Calculated properties

Task: estimate the DFT (PBEsol) result for tetragonal HfSnGe₂O₈ (I-4).
Answer: lowest optical phonon at the zone centre (negative if imaginary) 123.2 cm⁻¹, mean electronic relative permittivity 4.925, mean lattice thermal conductivity at 300 K 6.261 W/(m K), lattice thermal conductivity across the c axis at 300 K 7.274 W/(m K), lattice thermal conductivity along the c axis at 300 K 4.235 W/(m K) and mean lattice thermal conductivity at 300 K with a single isotope of each element 6.321 W/(m K)

Task: estimate the r2SCAN meta-GGA result for hexagonal HfTiB₄ (P6/mmm).
Answer: bulk modulus 260 GPa

Task: estimate the DFT (PBEsol) result for WV3C4 (Amm2) (remark: without LO-TO splitting).
Answer: highest zone-center phonon 710 cm-1

Q: What does HSE06 hybrid DFT give for tetragonal Rh₅Zn (P4/mmm) ((001) in-plane biaxial strain of +2.4%, no out-of-plane cell relaxation)?
A: The calculated band gap is 0.0 eV.

Task: estimate the BEEF-vdW result for SrCaN2H (P-1).
Answer: formation energy -0.6 eV/atom

Q: What does r2SCAN meta-GGA give for hexagonal BaTiAs₂ (P6₃/mmc) (ε_biax = +3.6% in the (0001) plane) (remark: doubtful)?
A: The density of states within about 0.2 eV of the Fermi level is 0.278 states/eV per atom.

Task: estimate the DFT (PBEsol) result for rhombohedral Mg₂Al₃InSe₈ (R-3m).
Answer: bulk modulus 64 GPa

Q: What does HSE06 hybrid DFT give for Heusler TiRu₂Sn?
A: The calculated smallest direct gap is 0.751 eV.

Q: What does GW (G0W0@PBEsol) give for trigonal Mg₂SeTe (P3m1) ((0001) in-plane biaxial strain of -1.5%, no out-of-plane cell relaxation)?
A: The calculated smallest direct gap is 3.062 eV.

Q: What does PET-OMat-S (machine-learned potential) give for tetragonal CaZnGa₆ (P4/mmm)?
A: The formation energy is -0.1 eV/atom.

Q: What does DFT (PBEsol) give for rhombohedral Tl₂PbGeBr₆ (R3)?
A: The hole mass (harmonic mean over directions) is 0.233 m_e, the shear modulus (Hill average) is 6.02 GPa, the Young's modulus (Hill average) is 16.61 GPa, the elastic constant C11 is 32.75 GPa and the elastic constant C12 is 22.08 GPa.

Q: What does DFT (PBEsol) give for rhombohedral GaBP₂ (R3m)?
A: The volume is 16 Å³/atom.

Q: What does MACE-MPA-0+D3(BJ) (machine-learned potential) give for rhombohedral Na₃TeO₃F₃ (R3) (remark: without LO-TO splitting)?
A: The highest zone-center phonon is 748 cm-1.

Task: estimate the HSE06 hybrid DFT result for tetragonal CdCoOS (P4/nmm) (remark: doubtful).
Answer: formation energy -0.9 eV/atom

Q: What does PET-OMAD-S (machine-learned potential) give for orthorhombic ZrSi₃C₄ (Amm2)?
A: The shear modulus (Hill average) is 83.17 GPa, the Young's modulus (Hill average) is 216.3 GPa, the Poisson's ratio (Hill average) is 0.300, the longitudinal speed of sound in a polycrystal is 8.608 km/s, the transverse speed of sound in a polycrystal is 4.600 km/s and the elastic Debye temperature is 671.9 K.

Task: estimate the DFT (PBEsol) result for rhombohedral Na₃MnH₆ (R-3) ((11-20) in-plane biaxial strain of -3.6%, no out-of-plane cell relaxation).
Answer: lowest optical phonon at the zone centre (negative if imaginary) -78.70 cm⁻¹